DFT results

Calculations on AgCuCdSiSe₄ (#82) with r2SCAN yield a lowest Γ-point phonon frequency excluding acoustic modes (imaginary reported as negative) of 35.36 cm-1.

With PET-OMat-S (machine-learned potential), we obtain for VPdGa (#194) (remark: not the ground state) a Hill-averaged shear modulus GH of 52.76 GPa, a polycrystalline Young's modulus (Hill) of 140.3 GPa, a C11 of 243.2 GPa, a C12 of 123.6 GPa, a C13 of 72.83 GPa and a C33 of 220.1 GPa.